Pb2Sn6Se5S3 [Cm] | SOGGA (remark: doubtful: it includes the strain energy of another functional's geometry) | ΔH_mix relative to PbSn₃S₄ (Pm) and PbSn₃Se₄ (Pm): 10.66 meV atom⁻¹